Calculated properties

Formula	Space group	Theory	Volume [Å³/atom]
Ag2ZnI4 (silver zinc iodide)	I-4	hybrid DFT (HSE06)	37